Computed values

[DFT (r2SCAN)] O3-LiTiS2: formation energy = -1.63 eV/atom
[r²SCAN+rVV10] KNa2ScCl6 in R3: formation energy = -2.32 eV/atom